First-principles data

Formula  Space group  System  Method  Atomic volume [Å^3/atom]
hexagonal Sr$_{2}$NiCuSb$_{2}$  P$\bar{6}$m2, #187  under biaxial strain of +2.4% in the (0001) plane  HSE  26.7